Calculations on hexagonal ordered Cs2K0.5Na0.5Sb [P-6m2, #187] with r²SCAN+rVV10 yield a conduction-band density-of-states effective mass of 0.20 m_e, an effective conduction band density of states (300 K) of 2.2e+18 cm⁻³, a CB1–CB2 separation of 1.45 eV, an effective mass of holes of 3.3 m_e, a hole density-of-states effective mass of 5.7 m_e and an effective valence band density of states (300 K) of 3.4e+20 cm⁻³. With r²SCAN+rVV10, we obtain for tetragonal ordered CdTe0.5Se0.5 [I-42d, #122] a conduction-band density-of-states effective mass of 0.093 m_e, an effective conduction band density of states (300 K) of 7.2e+17 cm⁻³, a CB1–CB2 separation of 1.92 eV, an effective mass of holes of 0.68 m_e, a hole density-of-states effective mass of 1.0 m_e and an effective valence band density of states (300 K) of 2.6e+19 cm⁻³. With r²SCAN+rVV10, we obtain for monoclinic SnK3Te3 [P21/c, #14] a conduction-band density-of-states effective mass of 2.0 m_e, an effective conduction band density of states (300 K) of 7.2e+19 cm⁻³, a CB1–CB2 separation of 0.10 eV, an effective mass of holes of 0.91 m_e, a hole density-of-states effective mass of 2.0 m_e and an effective valence band density of states (300 K) of 6.9e+19 cm⁻³. Calculations on orthorhombic GaLa2SbO7 [Imma, #74] with r2SCAN yield a conduction-band density-of-states effective mass of 0.37 m_e, an effective conduction band density of states (300 K) of 5.6e+18 cm⁻³, a CB1–CB2 separation of 1.74 eV, an effective mass of holes of 5.4 m_e, a hole density-of-states effective mass of 9.0 m_e and an effective valence band density of states (300 K) of 6.8e+20 cm⁻³. With r²SCAN+rVV10, we obtain for NpBrCl4 [P-1] a conduction-band density-of-states effective mass of 6.7 m_e, an effective conduction band density of states (300 K) of 4.4e+20 cm⁻³, an energy offset of the next same-spin conduction band of 0.06 eV, an E_CBM(opposite spin) − E_CBM of 0.86 eV, an effective mass of holes of 6.6 m_e and a hole density-of-states effective mass of 6.0 m_e. Calculations on monoclinic SnLiNaAs2 [C2/m, #12] with r²SCAN+rVV10 yield a conduction-band density-of-states effective mass of 0.10 m_e, an effective conduction band density of states (300 K) of 8e+17 cm⁻³, a CB1–CB2 separation of 1.40 eV, an effective mass of holes of 0.58 m_e, a hole density-of-states effective mass of 2.6 m_e and an effective valence band density of states (300 K) of 1e+20 cm⁻³. Calculations on monoclinic InCd2AgS4 [Cm, #8] with r²SCAN+rVV10 yield a conduction-band density-of-states effective mass of 0.14 m_e, an effective conduction band density of states (300 K) of 1.3e+18 cm⁻³, a CB1–CB2 separation of 1.27 eV, an effective mass of holes of 0.89 m_e, a hole density-of-states effective mass of 2.1 m_e and an effective valence band density of states (300 K) of 7.7e+19 cm⁻³. Calculations on Na2AgAsS4 [I-4] with r²SCAN+rVV10 yield a conduction-band density-of-states effective mass of 1.1 m_e, an effective conduction band density of states (300 K) of 2.9e+19 cm⁻³, a CB1–CB2 separation of 1.96 eV, an effective mass of holes of 1.2 m_e, a hole density-of-states effective mass of 1.4 m_e and an effective valence band density of states (300 K) of 4.1e+19 cm⁻³. With r²SCAN+U, we obtain for monoclinic iron oxyfluoride [P21/c, #14] a conduction-band density-of-states effective mass of 7.6 m_e, an effective conduction band density of states (300 K) of 5.2e+20 cm⁻³, an energy offset of the next same-spin conduction band of 0.07 eV, an effective mass of holes of 2.4 m_e, a hole density-of-states effective mass of 4.1 m_e and an effective valence band density of states (300 K) of 2.1e+20 cm⁻³. With r2SCAN, we obtain for tetragonal AlInMgS4 [I-4, #82] a conduction-band density-of-states effective mass of 0.33 m_e, an effective conduction band density of states (300 K) of 4.7e+18 cm⁻³, a CB1–CB2 separation of 0.95 eV, an effective mass of holes of 2.6 m_e, a hole density-of-states effective mass of 6.7 m_e and an effective valence band density of states (300 K) of 4.3e+20 cm⁻³. Calculations on rhombohedral RbRuN6H18Cl4O8 [R-3, #148] with r²SCAN+rVV10 yield a conduction-band density-of-states effective mass of 20 m_e, an effective conduction band density of states (300 K) of 2.3e+21 cm⁻³, an energy offset of the next same-spin conduction band of 3.16 eV, an E_CBM(opposite spin) − E_CBM of 2.89 eV, a hole density-of-states effective mass of 20 m_e and an effective valence band density of states (300 K) of 2.3e+21 cm⁻³. Calculations on monoclinic Y6C3SeS2 [C2/m, #12] with r2SCAN yield a conduction-band density-of-states effective mass of 0.58 m_e, an effective conduction band density of states (300 K) of 1.1e+19 cm⁻³, a CB1–CB2 separation of 0.84 eV, an effective mass of holes of 0.46 m_e, a hole density-of-states effective mass of 0.65 m_e and an effective valence band density of states (300 K) of 1.3e+19 cm⁻³.